Calculated properties

DFT (PBE) run on tetragonal Ni-Fe compound NiFe (P4/nmm), -1% biaxial strain in the (110) plane (remark: doubtful) finished: electron spin polarization in an energy window around E_F = -55.02 %
PET-MAD-S 1.6 (machine-learned potential) run on zinc-blende gallium antimonide finished: Vickers hardness (empirical model) = 4.338 GPa, longitudinal wave velocity of the polycrystalline aggregate = 3.976 km/s, v_t (polycrystal) = 2.286 km/s, elastic Debye temperature θ_D = 246.3 K [measured: Knoop hardness = 448 kgf/mm² (single crystal), longitudinal speed of sound = 4.3 km/s, transverse speed of sound = 2.52 km/s, Debye temperature = 274 K (zincblende, 200 K, calorimetric)]